## Li2NaAsBr6 (space group R-3, rhombohedral)
GAM results
remark: doubtful
CBM effective mass: 0.92 mₑ

## LiYC (space group F-43m)
PBEsol results
CBM effective mass: 1.43 mₑ

## Ca2MgO3 (space group P-3m1)
PBEsol+D3(BJ) results
CBM effective mass: 0.64 mₑ

## GaSc2YN4 (space group R3m, rhombohedral)
r2SCAN results
CBM effective mass: 0.35 mₑ

## Al6As5Sb (space group P3m1)
PBEsol results
CBM effective mass: 0.17 mₑ

## BaCaCdSb2 (space group Cmc21)
LDA results
remark: doubtful: the gap is so narrow that the bands may be inverted
CBM effective mass: 0.27 mₑ

## TlRbTeSe4 (space group Cm, monoclinic)
r2SCAN results
CBM effective mass: 0.33 mₑ

## Ba4TeSeH4 (space group Cmmm, orthorhombic)
r2SCAN results
CBM effective mass: 0.49 mₑ

## FeKCsGeTe4 (space group I222, orthorhombic)
HSE06 results
CBM effective mass: 0.52 mₑ

## MgAu2O4 (space group I41/a)
AM05 results
CBM effective mass: 4.84 mₑ

## ZrHf2SSe5 (space group P3m1, trigonal)
r2SCAN+D3(BJ) results
CBM effective mass: 0.52 mₑ

## Sc2SrBaTe6 (space group Cm, monoclinic)
PBEsol results
remark: doubtful
CBM effective mass: 0.92 mₑ